Simulation summary

amorphous mixed oxide of indium, gallium and zinc in the atomic proportions 10:1:1, O atom (bonded to 3 In at 2.09 to 2.21 Å) (the higher in coupling of 2 such), defect-free, melt-quenched sample 5 / HSE06 on r2SCAN geometries (remark: such values missed their lab check; a learned potential made the glass) / ¹⁷O quadrupole coupling constant (C_Q): 4.95 MHz
single Fe adatom on 4H-SiC(0001) with one H bonded to each top Si atom / transition-state theory on r2SCAN+rVV10 (remark: this method missed its lab check on barriers; the search for paths was incomplete; a saddle lies slightly off the traced path) / single-path hopping rate in the most favourable direction at 25 °C: 1.3 s⁻¹ / single-path hopping rate in the most favourable direction at 100 °C: 490 s⁻¹ / single-path hopping rate in the most favourable direction at 250 °C: 410000 s⁻¹ / single-path hopping rate in the most favourable direction at 400 °C: 1.7e+07 s⁻¹
wurtzite GaN (P63mc), Li on Ga's site next to Sn on Ga's site, charge -1, Cs symmetry, local vibrational mode: the 2nd highest of 9, mostly of atoms other than the defect's Li / DFT-r2SCAN (remark: may lie within the host's longitudinal optical band) / harmonic vibrational wavenumber: 759 cm-1 / ν̃_harm (¹⁴N → ¹⁵N at an N 2.04 Å from the defect Li): 751 cm-1
AlSb (aluminum antimonide) (F-43m), rhodium on the aluminum site / DD-RSH-CAM (remark: spin-orbit coupling matters here, and is left out; less sure for a partly filled d or f shell) / (1+/0) thermodynamic transition level above the valence band edge: 0.40 eV / (1+/0) thermodynamic transition level below the conduction band edge: 1.39 eV / (0/1−) thermodynamic transition level above the valence band edge: 0.66 eV / (0/1−) thermodynamic transition level below the conduction band edge: 1.13 eV / (1−/2−) thermodynamic transition level above the valence band edge: 1.25 eV / (1−/2−) thermodynamic transition level below the conduction band edge: 0.54 eV
C diffusion along the coincidence interface of W(001) with TiN(001), lattices matched 8:9 by surface cells, in-plane rotation 45°, TiN lattice strained to fit by -0.2% and -0.2% / DFT-PBEsol (remark: the same calculation in r2SCAN missed its lab check; an idealized interface) / activation enthalpy of diffusion in the [010] direction, including any defect formation enthalpy: 1.66 eV / activation enthalpy of diffusion in the [-100] direction, including any defect formation enthalpy: 1.66 eV / minimum activation energy over directions, referenced to bulk diffusion: 0.09 eV / difference between grain-boundary and bulk activation energies plus segregation energy (lowest-barrier direction): -2.45 eV
HfO2 (hafnium oxide) (Pca21), lanthanum on the hafnium site paired with tantalum on the hafnium site, charge +1, spin 1/2, about C1 symmetry, nucleus: O with 3 Hf at 2.03 to 2.15 Å, 4.54 Å from the atom with the most spin / DFT-HSE06 (remark: a lower, rearranged state exists; the electron may be partly the host's own) / isotropic hyperfine parameter a for ¹⁷O: -3.03 MHz / ¹⁷O anisotropic hfi parameter (A∥ − a)/2: -3.59 MHz / ¹⁷O quadrupolar coupling constant CQ: 1.55 MHz / EFG asymmetry parameter η: 0.57 / ∫(ρ↑ − ρ↓) dV over the atom's Voronoi cell: 0.020 electrons / s contribution to the site's PAW-sphere spin magnetisation: 0.001 electrons
CCH(O)CH2CH2CCHCH2CH2 ring adsorbed on Ir(100) / RPBE//rev-vdW-DF2 (remark: the same calculation in rev-vdW-DF2 missed its lab check; some starts fell apart, so it may be short-lived) / ΔE_form with H2O, CH4 and H2 gases as the energy reference: 9.54 eV
α-cristobalite SiO2(101) with 4.9 single silanols per nm², reaction O-AlEt2* + N2O → O-AlEt(OEt)* + N2 (oxidant's insertion; following O-H* + AlEt3 → O-AlEt2* + C2H6; the grafted Al is bonded to one O and one OH of the surface), 1.63 nm² cell / r2SCAN+rVV10 (remark: not checked against measurements) / reactant adsorption energy (negative if bound): -0.28 eV / overall reaction energy ΔE (isolated reactants → isolated products): -3.88 eV / E(separated products) − E(separated reactants) at the best site found: -3.97 eV / ΔE (separated reactants → adsorbed products, before desorption): -4.02 eV / ΔE_des (gaseous product): 0.15 eV
amorphous mixed oxide of indium, gallium and zinc in the atomic proportions 2:3:1, Zn atom (bonded to 4 O; 2.52 Å from the defect) at interstitial H (charge +1; as a hydroxyl; nearest metals Ga at 2.3 Å, Zn at 2.5 Å, In at 2.6 Å, Ga at 3.0 Å and In at 3.2 Å) / DFT-r2SCAN (remark: not checked against measurements; a learned potential made the glass; without the cell's charged background, about 0.2 eV higher per unit of positive charge; with the core hole its sign may differ) / Zn 1s XPS binding energy shift (initial-state approximation) referenced to the mean of all Zn sites in the defect-free film: -0.04 eV / Zn 1s binding energy shift in the initial-state approximation, relative to the same atom without the defect: 0.03 eV
BN (F-43m), vanadium (V, which isn't a vacancy) on B's site, net spin 1 μB at charge +1 and 2 μB at charge 0 / DD-r2SCAN (remark: such values missed their lab check) / emission bandwidth at 0 K for electron capture by a center of charge +1: 0.63 eV / emission FWHM at 0 K for hole capture in charge state 0: 0.60 eV
Si-Si bond oxidation by H2O2 in water (silicon cluster model Si(OH)3-SiH(SiH3)2), +3 explicit H₂O, c(etchant) = 1 mol/L, stepwise oxidation, alternative to the most favorable path found / ωB97M-V/C-PCM//B3LYP-D4 (remark: this method missed its lab check) / Gibbs energy of activation at 25 °C taken as the largest increase from the reactants or any preceding minimum: 114.4 kJ/mol
otherwise clean InN(11-20) surface, reaction NH3(g) + C2H5* → NH2* + C2H6(g) (exchange with a surface group; the molecule's H atom bonds to the surface group's C atom, and the rest of the molecule stays on the surface) at a surface In atom, H on an adjacent N, 1.40 nm² surface cell / rev-vdW-DF2//r2SCAN+rVV10 (remark: not checked against measurements) / adsorption energy before reaction (negative if bound): -1.49 eV / reaction energy ΔE, separated reactants → separated products: 0.11 eV / energy of the separated products relative to the separated reactants, at the best site found: -0.42 eV / reaction energy ΔE, separated reactants → adsorbed products (before desorption): -0.21 eV / energy required to desorb the gaseous product: 0.32 eV
the aqueous oxidation of the Ge-Si bond of GeH2F-SiH3 (a cluster model of SiGe) by peracetic acid, 3 further explicit waters, etchant at 1 mol/L, multistep oxidation / ωB97M-V/SMD//B3LYP-D4 (remark: this method missed its lab check; ωB97M-V's barriers for Ge and SiGe are far above those from measured etch rates) / Gibbs energy of activation at 25 °C taken as the largest increase from the reactants or any preceding minimum: 91.7 kJ/mol / base-10 logarithm of the per-bond Eyring rate in s⁻¹ at 25 °C and an etchant concentration of 1 mol L⁻¹: -3.3 / common logarithm of the per-bond second-order rate constant k2 in L mol⁻¹ s⁻¹ (Eyring theory, 25 °C, infinite dilution): -3.3
TiN(111)/orthorhombic Hf0.5Zr0.5O2/TiN(111) stack with 5.6 additional O atoms per nm², Ti atom (bonded to 5 N at 2.04 to 2.14 Å; 2.2 Å from the defect's centre; 2.3 Å into the electrode from the electrode's outer plane that the polarization points towards) at an N vacancy (3.5 Å into the electrode from the electrode's outer plane that the polarization points towards) in a stack / LAK ΔSCF on r2SCAN geometries (remark: atoms' shifts narrowly missed their lab check; one small model of the interface; the oxide has a head-to-head domain wall) / Ti 2p core-level shift (CLS) referenced to the same atom in the defect-free cell: -0.25 eV
interstitial sulfur just below the platinum (111) surface, 2.1 sulfur atoms per nm², in the most stable of the sites lying 2.15 to 4.3 Å under the surface / r2SCAN+rVV10 on rescaled rev-vdW-DF2 geometries (remark: the same calculation in rev-vdW-DF2 missed its lab check on pure metals; in this small cell a structure with slid planes lies lower) / absorption energy (μ_S = E(H2S) − E(H2), gas-phase references, exothermic negative): 2.33 eV / energy difference ΔE with respect to S at the surface adsorption site: 4.49 eV
NbB2 (niobium boride) (P6/mmm), nickel diffusion by exchange with a vacancy, substituting for Nb, as a complex with a vacant Nb site / RPBE on r2SCAN geometries (remark: the same calculation in r2SCAN missed its lab check) / activation energy of diffusion at a fixed vacancy concentration: 4.62 eV